TiRu6Ga5 (Cmmm) | DFT-r2SCAN | V/N 13.6 Å3/atom
CrF6 (R-3) | r2SCAN+rVV10 | V/N 12.0 Å3/atom